DFT-r2SCAN predicts that an O atom (bonded to 1 Ga and 3 Zn; 2.81 Å from the defect) at an O vacancy (charge +2; the missing O was bonded to 2 Ga and 1 Zn; nearest metals Ga at 2.1 Å, Zn at 2.2 Å, Ga at 2.6 Å, Zn at 3.0 Å and In at 3.2 Å) in amorphous InGaZnO4 (remark: such values missed their lab check; a learned potential made the glass) has a quadrupole coupling C_Q of ¹⁷O of -3.24 MHz and a field-gradient asymmetry η of 0.70.